First-principles data

compound	symmetry	system	theory	remark	electrical resistivity in the T → 0 limit [μΩ·cm]	ratio of residual resistivity ρ0 to defect content [μΩ cm per % of sites]
YAl	Cmcm, orthorhombic	aluminum atoms randomly occupying yttrium lattice sites, mean over directions with stationary atoms, defect-to-lattice-site ratio 6.2:100, or 12% of the yttrium positions	r2SCAN + Kubo-Greenwood on PBEsol geometries	even the perfect host changes shape in PBEsol, so it may not keep this structure; the lattice partly rebuilt itself on relaxing; a cell changed shape, which a film might not allow	145	23